DFT results

MFM capacitor at V = 0 (film: Pca21 Hf0.5Zr0.5O2 (001), both electrodes: Mo (110)), 8 cation planes thick, ordered alloy, bcc Mo strained to fit the film, abrupt single-domain model, polarization counted from cubic fluorite, polarized from bottom to top, with one O vacancy between cation planes 5 and 6 from the bottom, on a site that is fourfold in the bulk, one per 79 Å², neutral cell by RPBE on r²SCAN+rVV10 geometries (remark: not checked against measurements) => uncorrected energy cost of creating a vacancy, taking O2 at 0 K as the reference state 5.50 eV
a-InGaZnO4 with OH coverage of 6.9 nm⁻², surface In atom (bonded to 4 O, and to 2 F of the adsorbate; 1.3 Å below the adsorbate-free surface's top heavy atom) beside intact adsorbed WF6, 0.86 nm⁻² coverage by PBEsol ΔSCF on r²SCAN+rVV10 geometries (remark: its lab check passed, but had no case like this; one small patch, and a learned potential made the glass; the surface is metastable, as it has a lower form; its calibration, in a metal, may not carry over; a bond of the surface opens) => In 3d5/2 BE (vs. E_vac of the adsorbate-free surface, one-point calibration to experiment) 449.58 eV
Ge (Fd-3m, cubic), Ar in an interstitial site at the coherent twin boundary with (111) twin plane, q = 0 by r²SCAN (VASP) (remark: not checked against measurements) => ΔE_seg, most favourable site in the fault, negative values favouring segregation -1.453 eV
surface reaction SiCl3N(CH3)2_ads → N(CH3)2_ads + SiCl3_ads on Mo5Si3(110), Si termination by harmonic transition-state theory on optB88-vdW//rev-vdW-DF2 (remark: the same calculation in rev-vdW-DF2 missed its lab check on barriers; only an estimate, as no saddle converged; further bonds break past the saddle) => log10 of the forward rate coefficient in s⁻¹ at 200 °C 4.4, log10 of the forward rate coefficient in s⁻¹ at 300 °C 5.6, log10 of the forward rate coefficient in s⁻¹ at 400 °C 6.4, 300 °C reverse rate constant per site at unit coverages, log10(k/s⁻¹) -4.2, log10 of the reactive uptake coefficient per gas-surface collision at T = 300 °C -6.0
zinc blende GaN co-doped with 25% Zn and 25% Si on the cation sites, cell and ions relaxed to zero stress, single Ga24Zn12Si12N48 SQS cell by r²SCAN+rVV10 => effective coordination number around N 3.6, d_mean(N), bond length 1.880 Å
polar orthorhombic (Pca21) ZrO2 with S on 3.12% of the anion sites, stress-free, Zr32O62S2 cell by r²SCAN+rVV10 (remark: not checked against measurements) => direction-averaged optical permittivity 5.29
β-Si3N4 (P63/m), vacancy of Si next to interstitial O, charge +3, spin 1/2, about C1 symmetry, nucleus: N with 2 N at 1.35 to 1.36 Å and 1 O at 1.37 Å, part of the defect and with the most spin by HSE06 => isotropic part of the nitrogen-14 hyperfine tensor 63.6 MHz, axial part b of the ¹⁴N hyperfine interaction (A∥ = a_iso + 2b) 31.1 MHz, ¹⁴N quadrupole coupling constant e²qQ/h -5.67 MHz, η 0.29, Voronoi spin population of the atom 0.467 electrons, net s-electron spin within the atom's projector augmented-wave sphere 0.027 electrons
Mo (Im-3m, cubic), Mo-site Ca at the energy barrier top for 1/2[11-1] shear on (112) by r2SCAN => QTAIM charge of Ca in the site adjacent to the fault plane 1.11 e, nearest-neighbor distance of Ca on the site nearest the fault plane 2.803 Å, QTAIM charge of Ca at a site remote from the fault 1.05 e, d_NN(Ca) far from the fault 2.804 Å, relaxation volume at a bulk-like site far from the fault plane 6.0 Å^3
hydroxylated bixbyite Y2O3(111) surface with a bridging OH density of 3.1 nm⁻², reaction OH* + EtSH → SEt* + H2O (surface group's replacement), in-plane supercell area 1.94 nm² by rev-vdW-DF2//r²SCAN+rVV10 (remark: not checked against measurements; the product isn't quite the equation's; the saddle may be that of another motion) => surface reaction barrier from the adsorbed reactant, E_act 0.14 eV, apparent activation energy (TS relative to the separated reactants) -0.60 eV, reverse activation barrier measured from the adsorbed final state 0.12 eV, energetic span of the reaction path, desorption included (largest rise from any state to a later one) 0.56 eV
the reaction CH4* → CH3* + H* on Ni/Si-terminated NiSi(111) by RPBE//rev-vdW-DF2 (remark: not checked against measurements) => reaction energy relative to isolated adsorbed species, without coadsorbate interactions -0.73 eV
HfSi (Pnma, orthorhombic), vacancy-mediated Si self-diffusion jump, hop length 3.63 Å, hop vector (0.5, 0, -0.22) in units of the lattice vectors a, b, c by PBEsol (remark: not checked against measurements) => migration barrier 3.47 eV
indium zinc oxide (amorphous, 5 In per 1 Zn), In atom (bonded to 6 O; 2.73 Å from the defect) at interstitial H (charge +1; as a hydroxyl; nearest metals Zn at 2.6 Å, In at 2.7 Å, Zn at 2.8 Å, In at 2.9 Å and In at 3.2 Å) by r2SCAN (remark: such values missed their lab check, which had only other elements; a learned potential made the glass) => ¹¹⁵In quadrupolar coupling constant C_Q 175 MHz, quadrupole asymmetry parameter η 0.49
third transition state in the aqueous cleavage of the Hf-O bond of HfF3-OSi(OH)3 (a cluster model of a silicate of Hf) by HF, 3 further explicit waters, etchant at 1 mol/L, a path on which the metal first binds the new group; at this point: H transfer by ωB97M-V/SMD//B3LYP-D4 => Wiberg bond order between the central Hf and the leaving O 0.44, IAO charge on the central Hf atom 1.89 e, IAO-derived partial atomic charge on the O being displaced -0.94 e
α-quartz SiO2, interstitial C atom, q = -2, point group C1 by HSE06 at r²SCAN's lattice => bond length r(C–O) in the defect centre 1.439 Å
suspended 18-cation-layer-thick TiO2 membrane cut parallel to the (110) plane of anatase (I41/amd), no adsorbates by LDA on r²SCAN+rVV10 geometries (remark: not checked against measurements; these methods wrongly put other TiO2 phases below rutile) => ΔE vs. bulk rutile (P42/mnm) 215.6 meV per cation, excess energy of the underlying bulk polymorph over bulk rutile (P42/mnm) -35.8 meV per cation
polar orthorhombic (Pca21) HfO2 with Y on 6.25% of the cation sites, Ti on 3.12% of the cation sites and compensating vacancies on 1.56% of the O sites, stress-free, one quasi-random Hf29Y2TiO63 cell, uniform polarization reversal through the tetragonal structure by r2SCAN (remark: not checked against measurements; the tetragonal structure is distorted) => polarization switching barrier 48.9 meV per formula unit, reaction energy of polarization switching, E_final − E_initial, without dopant rearrangement 2.1 meV per formula unit, half of the polarisation reversal 2P_s along the c-axis 47.4 μC/cm2